First-principles data

Mg6AgSn (P4/mmm)
functional: DFT-r2SCAN
interband ε2 (3 eV): 8.9
interband ε2 (5 eV): 1.6

RuNbAs (No. 216)
functional: DFT-r2SCAN
nearest neighbours (Nb–Ru): 2.57 Å
nearest neighbours (Ru–As): 2.57 Å

Zn2Mg10La (No. 69)
functional: DFT-r2SCAN
reflectance (450 nm): 75 %
reflectance (550 nm): 76 %
reflectance (633 nm): 77 %
reflectance (650 nm): 77 %

RuPtLi4O6 (No. 5)
functional: DFT-r2SCAN
electrons per atom (filled shells, Pt 5d): 7.7
band centre from the valence band top (filled shells, Pt 5d): -4.75 eV
electrons per atom (filled shells, Ru 4d): 5.9
band centre from the valence band top (filled shells, Ru 4d): -3.88 eV
electrons per atom (filled shells, O 2p): 5.0
band centre from the valence band top (filled shells, O 2p): -4.41 eV

AuNiCa4 (No. 15)
functional: DFT-r2SCAN
nearest neighbours (Ca–Ni): 2.88 Å
nearest neighbours (Ca–Au): 3.02 Å

HgCs3Cl5 (No. 62)
functional: r2SCAN+rVV10
hole mass (along c): 8.6 m_e
hole mass (along a): 15 m_e
hole mass (along b): 44 m_e

Cu3Ag3Zn2 (Amm2)
functional: DFT-r2SCAN
mean interband ε2 from 800 to 2500 nm: 23

PtIrVTa (No. 47)
functional: DFT-r2SCAN
elastic constant (C44): 158 GPa
elastic constant (C55): 210 GPa
elastic constant (C66): 160 GPa